DFT results

[r2SCAN+rVV10] Bi2Se3 [R-3c]: Bi s-orbital contribution to the top of the valence band = 13 %